Calculated properties

- NbCsSBr$_4$ [C2]: HSE06+D3 energy of formation -1.27 eV per atom
- IrMnY [Imma]: r2SCAN volume 18.0 Å³ per atom